Simulation summary

Calculations on ordered Sr$_{0.75}$Ca$_{0.25}$Se$_2$ in #3 (under uniaxial strain of +2.4% in the [001] direction, other dimensions fixed) with DFT-PBEsol yield a calculated smallest direct gap of 0.402 eV.

Calculations on MgCdHg$_2$Te$_4$ in #156 with WC (remark: doubtful: the gap is so narrow that the bands may be crossed or inverted) yield a calculated smallest direct gap of 0.039 eV.

With GLLB-SC, we obtain for Cs$_2$LiInF$_6$ in #164 a calculated smallest direct gap of 10.08 eV.

With hybrid DFT (HSE06), we obtain for Cd$_3$Hg$_2$Zn$_3$S$_8$ in #156 ((0001) biaxial strain, ε = -2%) a calculated smallest direct gap of 1.540 eV, an energy relative to the unstrained cell of 6.312 meV/atom and a mean in-plane stress, positive in tension of -2.188 GPa.

With DFT (r2SCAN), we obtain for ZrSnS$_2$Se$_2$ in #44 a calculated smallest direct gap of 0.362 eV.

With hybrid DFT (HSE06), we obtain for PbCdS2 in Amm2 a calculated smallest direct gap of 1.714 eV.

Calculations on TaNbV$_2$O$_{10}$ in #38 with evGW0@r²SCAN yield a calculated smallest direct gap of 3.654 eV.

With DFT (r2SCAN), we obtain for Ga$_4$P$_2$AsSb in #121 a calculated smallest direct gap of 0.991 eV.

With hybrid DFT (HSE06), we obtain for Li$_3$AgCl$_4$ in #160 ((0001) biaxial strain, ε = -1%) a calculated smallest direct gap of 4.212 eV.

With MVS, we obtain for MgCd$_2$Zn$_2$Te$_5$ in #44 a calculated smallest direct gap of 2.645 eV.

With hybrid DFT (HSE06), we obtain for KTl2TaO4 in Cm (-1.5% biaxial strain in the (001) plane) a calculated smallest direct gap of 4.055 eV.

With hybrid DFT (HSE06), we obtain for wurtzite-kesterite silver zinc tin sulfide a calculated smallest direct gap of 1.831 eV.

With TPSSh, we obtain for MgCd$_3$Hg$_2$Te$_6$ in #156 a calculated smallest direct gap of 0.813 eV.

Calculations on copper aluminum sulfide (CuAlS$_2$) in #194 with PBEsol+D3(BJ) yield a calculated smallest direct gap of 1.474 eV. In the lab, CuAlS2 (chalcopyrite, I-42d) shows a band gap of 3.49 eV (direct).

With HSE06+D3, we obtain for ruthenium(VIII) oxide (RuO$_4$) in #15 a calculated smallest direct gap of 3.927 eV.

With hybrid DFT (HSE06), we obtain for CaTlO$_6$Br in #149 a calculated smallest direct gap of 2.579 eV.